Computed values

rVV10 run on FeNiTe in P-3m1, sheet, 1 layer finished: cleaving energy = 0.52 J m⁻²
BEEF-vdW run on tetragonal AgHg2GaTe4 in I-42m, substitutional Cu on the Hg site, site fraction 1/8 finished: theoretical E_LUMO − E_HOMO = 0.000 eV
WC run on FeAl6Ge2 in P-62m, (10-10) surface, 11.7 Å film finished: electron work function = 3.92 eV
Hartree-Fock run on Lu2Si2O7 in C2/m, Ag substituting for Lu, 1 in 6 finished: cell spin magnetic moment = 2 μ_B, highest spin magnetic moment among all atomic sites = 1.384 μ_B